Computed values

wurtzite AlN alloyed with Sc at 25% of the cation sites, (0001) film biaxially strained by -2%, one Al₃₆Sc₁₂N₄₈ SQS, P reversal in 48 f.u., lowest path found, path unconstrained
functional: r2SCAN
remark: not checked against measurements
ΔE_sw (switching barrier): 83.2 meV per formula unit

Zn-Si co-doped wurtzite GaN with 25% Zn and 25% Si on the cation sites, stress-free, single Ga₂₄Zn₁₂Si₁₂N₄₈ special quasirandom structure, lowest-barrier path found without constraints for polarization reversal in 48 formula units
functional: LDA
remark: not checked against measurements
ΔE_sw (switching barrier): 110.8 meV per formula unit

wurtzite GaN alloyed with Sc at 16.7% of the cation sites, (0001) film biaxially strained by -2%, one Ga₄₀Sc₈N₄₈ SQS, P reversal in 48 f.u., lowest path found, path unconstrained
functional: HSE06 on r2SCAN+rVV10 geometries
remark: not checked against measurements
ΔE_sw (switching barrier): 105.8 meV per formula unit

wurtzite GaN with Mg on 6.25% of the cation sites and compensating vacancies on 2.08% of the N sites, zero external stress, single Ga₄₅Mg₃N₄₇ SQS cell, concerted ferroelectric switching via layered hexagonal geometry
functional: LDA
remark: not checked against measurements
ΔE_sw (switching barrier): 416.0 meV per formula unit
reaction energy of polarization switching, E_final − E_initial, without dopant rearrangement: -0.1 meV per formula unit

Mg-Hf co-doped wurtzite AlN with 12.5% Mg and 12.5% Hf on the cation sites, stress-free, single Al₃₆Mg₆Hf₆N₄₈ special quasirandom structure, lowest-barrier path found without constraints for polarization reversal in 48 formula units
functional: r2SCAN
remark: not checked against measurements
ΔE_sw (switching barrier): 63.4 meV per formula unit

wurtzite Al₀.₇₅Sc₀.₂₅N alloyed with Ga at 16.7% of the cation sites, (0001) film biaxially strained by +1%, one Al₂₈Sc₁₂Ga₈N₄₈ SQS, P reversal in 48 f.u., lowest path found, path unconstrained
functional: r2SCAN+rVV10
remark: not checked against measurements
ΔE_sw (switching barrier): 77.5 meV per formula unit

polar orthorhombic (Pca21) ZrO2 with Sr on 3.12% of the cation sites and compensating vacancies on 1.56% of the O sites, (001) film at -1% biaxial strain, one quasi-random Zr31SrO63 cell, uniform polarization reversal through the tetragonal structure
functional: LDA
remark: not checked against measurements
ΔE_sw (switching barrier): 31.1 meV per formula unit
reaction energy of polarization switching, E_final − E_initial, without dopant rearrangement: 26.2 meV per formula unit
spontaneous polarisation along c, taken as half the switched charge: 50.8 μC/cm²

Ge-doped polar orthorhombic (Pca2_1) Hf₀.₅Zr₀.₅O₂ with Ge on 3.12% of the cation sites and uncompensated vacancies on 1.56% of the O sites, stress-free, one Zr₁₆Hf₁₅GeO₆₃ SQS, homogeneous ferroelectric reversal, oxygen shifting across the cation planes via the Pbcm phase
functional: r2SCAN+rVV10
remark: not checked against measurements
ΔE_sw (switching barrier): 143.7 meV per formula unit
reaction energy of polarization switching, E_final − E_initial, without dopant rearrangement: 1.3 meV per formula unit
spontaneous polarisation along c, taken as half the switched charge: 69.0 μC/cm²

polar orthorhombic ZrO₂ (space group 29) with cation-site Mn at 6.25% and compensating O vacancies on 3.12% of the O sublattice, stress-free, single Zr₃₀Mn₂O₆₂ special quasirandom structure, lowest-barrier path found without constraints for polarization reversal in 32 formula units
functional: LDA
remark: not checked against measurements; its saddle is one of uniform reversal
ΔE_sw (switching barrier): 19.9 meV per formula unit

polar orthorhombic (Pca21) ZrO2 with La on 6.25% of the cation sites and Ta on 6.25% of the cation sites, stress-free, one quasi-random Zr28La2Ta2O64 cell, uniform polarization reversal through the tetragonal structure
functional: r2SCAN+rVV10
remark: not checked against measurements; probably an upper bound
ΔE_sw (switching barrier): 31.0 meV per formula unit

HfO₂:(Lu,Ta) in the polar Pca2₁ phase, on 3.12% and 3.12% of cation sites respectively, zero external stress, one special quasi-random Hf₃₀LuTaO₆₄ cell, domain-wall-free switching with interchange of the spacer and polar layers
functional: r2SCAN+rVV10
remark: not checked against measurements; another path to the same state is lower
ΔE_sw (switching barrier): 87.3 meV per formula unit

Hf₀.₅Zr₀.₅O₂:(Lu,Nb) in the polar Pca2₁ phase, on 12.5% and 12.5% of cation sites respectively, stress-free, one Hf₁₂Zr₁₂Lu₄Nb₄O₆₄ SQS, homogeneous ferroelectric reversal, oxygen shifting across the cation planes via the Pbcm phase
functional: PBEsol
remark: not checked against measurements
ΔE_sw (switching barrier): 137.3 meV per formula unit
reaction energy of polarization switching, E_final − E_initial, without dopant rearrangement: 0.2 meV per formula unit
spontaneous polarisation along c, taken as half the switched charge: 66.4 μC/cm²

wurtzite ZnO, (0001) film at -1% biaxial strain, lowest unconstrained path found for polarization reversal in 48 formula units
functional: r2SCAN
remark: not checked against measurements
ΔE_sw (switching barrier): 68.5 meV per formula unit

HfO₂ in the polar orthorhombic Pca2_1 structure with La replacing 6.25% and Y replacing 6.25% of the cations, charge-balanced by vacancies on 3.12% of the O sites, stress-free, one Hf₂₈La₂Y₂O₆₂ SQS, homogeneous ferroelectric reversal, oxygen shifting across the cation planes via the Pbcm phase
functional: PBEsol
remark: not checked against measurements
ΔE_sw (switching barrier): 163.5 meV per formula unit
reaction energy of polarization switching, E_final − E_initial, without dopant rearrangement: -1.2 meV per formula unit
spontaneous polarisation along c, taken as half the switched charge: 71.0 μC/cm²

wurtzite Al0.83Sc0.17N with compensating vacancies on 4.17% of the cation sites and compensating vacancies on 4.17% of the N sites, stress-free, one quasi-random Al38Sc8N46 cell, uniform polarization reversal through the layered hexagonal structure
functional: PBEsol
remark: not checked against measurements
ΔE_sw (switching barrier): 58.4 meV per formula unit
reaction energy of polarization switching, E_final − E_initial, without dopant rearrangement: 0.3 meV per formula unit

polar orthorhombic Hf₀.₅Zr₀.₅O₂ (space group 29) with cation-site Cd at 9.38% and compensating O vacancies on 4.69% of the O sublattice, stress-free, single Zr₁₅Hf₁₄Cd₃O₆₁ special quasirandom structure, lowest-barrier path found without constraints for polarization reversal in 32 formula units
functional: r2SCAN+rVV10
remark: not checked against measurements; the polar phase is strongly distorted; a more distorted form of the stress-free polar phase is lower; the saddle is unconfirmed
ΔE_sw (switching barrier): 77.9 meV per formula unit

polar orthorhombic (Pca21) Hf0.5Zr0.5O2 with Si on 6.25% of the cation sites, (001) film at -3% biaxial strain, one quasi-random Hf15Zr15Si2O64 cell, uniform polarization reversal with oxygen crossing the cation planes, through Pbcm
functional: LDA
remark: not checked against measurements
ΔE_sw (switching barrier): 123.8 meV per formula unit
reaction energy of polarization switching, E_final − E_initial, without dopant rearrangement: 10.8 meV per formula unit
spontaneous polarisation along c, taken as half the switched charge: 74.0 μC/cm²

polar orthorhombic (Pca21) Hf0.5Zr0.5O2 with Ce on 6.25% of the cation sites, (111) film at +1% biaxial strain, one quasi-random Hf15Zr15Ce2O64 cell, uniform polarization reversal with the polar and spacer layers swapping roles
functional: r2SCAN+rVV10
remark: not checked against measurements; another path to the same state is lower
ΔE_sw (switching barrier): 78.4 meV per formula unit

polar orthorhombic Hf₀.₅Zr₀.₅O₂ (space group 29) with cation-site Al at 6.25% and compensating O vacancies on 1.56% of the O sublattice, uniform switching through the tetragonal structure, (111) film, ε_biax = 0%, one quasirandom Hf₁₅Zr₁₅Al₂O₆₃ cell
functional: HSE06 on r2SCAN+rVV10 geometries
remark: not checked against measurements; the tetragonal structure is distorted
ΔE_sw (switching barrier): 43.4 meV per formula unit

wurtzite AlN alloyed with Be at 8.33% of the metal sites and O at 8.33% of the non-metal sites, stress-free, single Al₄₄Be₄N₄₄O₄ special quasirandom structure, lowest-barrier path found without constraints for polarization reversal in 48 formula units
functional: r2SCAN+rVV10
remark: not checked against measurements
ΔE_sw (switching barrier): 82.7 meV per formula unit

wurtzite Al₀.₆₇Sc₀.₃₃N alloyed with Mg at 8.33% of the metal sites and O at 8.33% of the non-metal sites, zero external stress, single Al₂₈Sc₁₆Mg₄N₄₄O₄ SQS cell, concerted ferroelectric switching via layered hexagonal geometry
functional: r2SCAN
remark: not checked against measurements
ΔE_sw (switching barrier): 83.2 meV per formula unit
reaction energy of polarization switching, E_final − E_initial, without dopant rearrangement: 15.7 meV per formula unit

polar orthorhombic Hf₀.₅Zr₀.₅O₂ (space group 29) with cation-site Gd at 6.25% and compensating O vacancies on 1.56% of the O sublattice, (111)-oriented film at 0% epitaxial strain, biaxial, one Hf₁₅Zr₁₅Gd₂O₆₃ special quasirandom structure, uniform switching in which polar layers become spacers and vice versa
functional: r2SCAN
remark: not checked against measurements
ΔE_sw (switching barrier): 47.5 meV per formula unit
reaction energy of polarization switching, E_final − E_initial, without dopant rearrangement: 17.6 meV per formula unit
spontaneous polarisation along c, taken as half the switched charge: 46.3 μC/cm²